Simulation summary

Within r2SCAN ΔSCF on r2SCAN+rVV10 geometries, a surface Mo atom (bonded to 10 Mo, and to Hf of the adsorbate; 0.1 Å below the adsorbate-free surface's top heavy atom) beside intact adsorbed Hf(OEt)4 on bare Mo(110) surface (coverage 0.65 per nm²) (remark: its lab check passed, but had no case like this) is found to have a Mo 3d5/2 core-level binding energy (CLBE, Fermi-level reference, aligned to one measured peak) of 227.37 eV, a Mo 3d5/2 binding energy shift relative to the substrate peak of -0.53 eV, a Mo 3d5/2 XPS shift due to initial-state effects, measured from the substrate's own peak of -0.49 eV and a Mo 3d5/2 final-state shift vs. the substrate line of -0.04 eV.